Simulation summary

## Si•(O₂Si) dangling bond near the Si(110)/SiO2 boundary, 1.4 Å into the amorphous SiO2 from interface 1, total charge 0, reaction: Si• + H2O → Si-OH + H
r2SCAN + harmonic transition-state theory results
remark: one path at one site in one model; the released atom ends up bonded, not free; an end point may not be fully relaxed; more than one step, with one saddle converged; only H's modes are counted; no tunnelling; not checked against measurements
kinetic isotope effect on the reverse rate, hydrogen over deuterium (at 125 °C): 1.7
kinetic isotope effect on the reverse rate, hydrogen over deuterium (at 400 °C): 1.5

## a C dangling bond (backed by three Si) near the interface of SiO2 on the polar faces of 4H-SiC, 0.8 Å into the 4H-SiC from interface 2, the C face, (000-1), of 4H-SiC against SiO2, total charge 0, reaction: C-H + H2O → C-OH + H2
r2SCAN + harmonic transition-state theory results
remark: one path at one site in one model; only H's modes are counted, with one too many at the saddle; no tunnelling; not checked against measurements
kinetic isotope effect on the reverse rate, hydrogen over deuterium (at 125 °C): 0.9
kinetic isotope effect on the reverse rate, hydrogen over deuterium (at 400 °C): 1.1

## near-interface oxygen vacancy in a-SiO2/a-InGaZnO4, structural model 2, 0.5 Å into the amorphous InGaZnO4 from interface 1, total charge +2, reaction: H in the O vacancy + H on a nearby anion → the vacancy + H2
r2SCAN + harmonic transition-state theory results
remark: one path at one site in one model; only H's modes are counted, with one too many at the saddle; no tunnelling; not checked against measurements
kinetic isotope effect on the reverse rate, hydrogen over deuterium (at 125 °C): 1.1
kinetic isotope effect on the reverse rate, hydrogen over deuterium (at 400 °C): 1.2

## undercoordinated Si atom (two bonds to O, one to Si, one dangling) near the boundary between SiO2 and the (110) surface of Si0.75Ge0.25 strained to a Si substrate, 1.4 Å into the amorphous SiO2 from interface 1, total charge 0, reaction: Si• + H2O → Si-OH + H
r2SCAN + harmonic transition-state theory results
remark: one path at one site in one model; the released atom ends up bonded, not free; an end point may not be fully relaxed; more than one step, with one saddle converged; only H's modes are counted; no tunnelling; not checked against measurements
kinetic isotope effect on the reverse rate, hydrogen over deuterium (at 125 °C): 1.9
kinetic isotope effect on the reverse rate, hydrogen over deuterium (at 400 °C): 1.6

## an As dangling bond (backed by one Al, one Ga and one In) near the interface of Al2O3 on As-terminated In0.5Ga0.5As(001), 1.0 Å into the In0.5Ga0.5As from interface 2, the lower As-terminated (001) face of In0.5Ga0.5As against Al2O3, total charge 0, reaction: As-H → bare As + H in a nearby bond
r2SCAN + harmonic transition-state theory results
remark: one path at one site in one model; the bonds that change differ from those named; the products have a lower arrangement; only H's modes are counted; no tunnelling; not checked against measurements
kinetic isotope effect on the reverse rate, hydrogen over deuterium (at 125 °C): 2.7
kinetic isotope effect on the reverse rate, hydrogen over deuterium (at 400 °C): 1.9

## a-Al2O3/a-InGaZnO4 interface with a nearby oxygen vacancy, 1.2 Å into the amorphous Al2O3 from interface 1, total charge +1, reaction: H in the O vacancy → the vacancy + H on a nearby anion
r2SCAN + harmonic transition-state theory results
remark: one path at one site in one model; the products have a lower arrangement; only H's modes are counted; no tunnelling; not checked against measurements
kinetic isotope effect on the reverse rate, hydrogen over deuterium (at 125 °C): 4.7
kinetic isotope effect on the reverse rate, hydrogen over deuterium (at 400 °C): 2.7